Computed values

crystal	space group	theory	remark	result
ordered Hg₀.₈Cd₀.₂Se	I-4m2, #119	DFT-LDA	-	average surface energy of the equilibrium crystal shape 0.32 J/m2; area fraction of the dominant facet family in the Wulff shape 41 %; flatness of the equilibrium crystal shape 1.21; elongation of the equilibrium crystal habit 1; sphericity of the Wulff shape 0.92; formation energy E_f of 5 nm NPs -0.182 eV per atom
VWSe4	Pmmn	r²SCAN+rVV10	-	average surface energy of the equilibrium crystal shape 0.43 J/m2; area fraction of the dominant facet family in the Wulff shape 67 %; flatness of the equilibrium crystal shape 4.34; elongation of the equilibrium crystal habit 1.03; sphericity of the Wulff shape 0.66; formation energy E_f of 5 nm NPs -0.600 eV per atom
Fe₃MnSi₄	R3, #146	GGA-PBEsol	-	average surface energy of the equilibrium crystal shape 2.634 J/m2; flatness of the equilibrium crystal shape 1.03; elongation of the equilibrium crystal habit 1; sphericity of the Wulff shape 0.97; formation energy E_f of 5 nm NPs -0.374 eV per atom
V₂NbC	P6₃/mmc, #194	r²SCAN	-	average surface energy of the equilibrium crystal shape 2.593 J/m2; area fraction of the dominant facet family in the Wulff shape 31 %; flatness of the equilibrium crystal shape 1.01; elongation of the equilibrium crystal habit 1; sphericity of the Wulff shape 0.95; formation energy E_f of 5 nm NPs -0.046 eV per atom
CaZr(BO3)2	R-3	r²SCAN	-	average surface energy of the equilibrium crystal shape 0.80 J/m2; area fraction of the dominant facet family in the Wulff shape 67 %; flatness of the equilibrium crystal shape 1; elongation of the equilibrium crystal habit 1; sphericity of the Wulff shape 0.90; formation energy E_f of 5 nm NPs -3.092 eV per atom
Ba₃GeCl₂	C2/m, #12	r²SCAN+rVV10	-	average surface energy of the equilibrium crystal shape 0.43 J/m2; area fraction of the dominant facet family in the Wulff shape 36 %; flatness of the equilibrium crystal shape 1.299; elongation of the equilibrium crystal habit 1.03; sphericity of the Wulff shape 0.90; formation energy E_f of 5 nm NPs -1.685 eV per atom
NbRuO₄	Cmmm, #65	r²SCAN	-	average surface energy of the equilibrium crystal shape 1.11 J/m2; flatness of the equilibrium crystal shape 1.374; elongation of the equilibrium crystal habit 1; sphericity of the Wulff shape 0.91; formation energy E_f of 5 nm NPs -1.932 eV per atom
K₂GeTe₄	P2₁/c, #14	r²SCAN	-	average surface energy of the equilibrium crystal shape 0.13 J/m2; area fraction of the dominant facet family in the Wulff shape 53 %; flatness of the equilibrium crystal shape 2.406; elongation of the equilibrium crystal habit 1.53; formation energy E_f of 5 nm NPs -0.624 eV per atom
TaZrSi	Pnma, #62	r²SCAN	-	average surface energy of the equilibrium crystal shape 2.40 J/m2; area fraction of the dominant facet family in the Wulff shape 25 %; flatness of the equilibrium crystal shape 1.05; elongation of the equilibrium crystal habit 1.02; sphericity of the Wulff shape 0.96; formation energy E_f of 5 nm NPs -0.445 eV per atom
Ag₃PdLi	I4mm, #107	r²SCAN+rVV10	-	average surface energy of the equilibrium crystal shape 1.175 J/m2; area fraction of the dominant facet family in the Wulff shape 31 %; flatness of the equilibrium crystal shape 1.24; elongation of the equilibrium crystal habit 1; sphericity of the Wulff shape 0.94; formation energy E_f of 5 nm NPs 0.025 eV per atom
Sn₂La	Cmcm, #63	r²SCAN+rVV10	with most of the surface rearranged	average surface energy of the equilibrium crystal shape 0.84 J/m2; area fraction of the dominant facet family in the Wulff shape 25 %; flatness of the equilibrium crystal shape 1.007; elongation of the equilibrium crystal habit 1.04; sphericity of the Wulff shape 0.97; formation energy E_f of 5 nm NPs -0.540 eV per atom
GaHg₂CuSe₄	I-42m, #121	GGA-PBEsol	-	average surface energy of the equilibrium crystal shape 0.291 J/m2; area fraction of the dominant facet family in the Wulff shape 34 %; flatness of the equilibrium crystal shape 1.15; elongation of the equilibrium crystal habit 1; sphericity of the Wulff shape 0.93; formation energy E_f of 5 nm NPs -0.259 eV per atom
NbSiAs	P4/nmm, #129	r²SCAN	-	average surface energy of the equilibrium crystal shape 1.44 J/m2; area fraction of the dominant facet family in the Wulff shape 37 %; flatness of the equilibrium crystal shape 1.79; elongation of the equilibrium crystal habit 1; sphericity of the Wulff shape 0.88; formation energy E_f of 5 nm NPs -0.446 eV per atom
ScZrSn	P4/nmm	r²SCAN	-	average surface energy of the equilibrium crystal shape 1.31 J/m2; flatness of the equilibrium crystal shape 1.017; elongation of the equilibrium crystal habit 1; sphericity of the Wulff shape 0.91; formation energy E_f of 5 nm NPs -0.306 eV per atom
Sc₂LiO₃	Immm, #71	r²SCAN	-	average surface energy of the equilibrium crystal shape 1.15 J/m2; flatness of the equilibrium crystal shape 1.085; elongation of the equilibrium crystal habit 1.05; sphericity of the Wulff shape 0.88; formation energy E_f of 5 nm NPs -3.099 eV per atom
thortveitite-type indium germanate	C2/m, #12	r²SCAN	-	average surface energy of the equilibrium crystal shape 1.08 J/m2; area fraction of the dominant facet family in the Wulff shape 38 %; flatness of the equilibrium crystal shape 1.28; elongation of the equilibrium crystal habit 1.069; sphericity of the Wulff shape 0.91; formation energy E_f of 5 nm NPs -1.722 eV per atom